Compound; Space group; Functional; Energy relative to the composition-weighted average of TiSiO4 and ZrSiO4 in their P2 forms [meV/atom]
Zr2TiSi3O12; P2; DFT-PBEsol; -11.78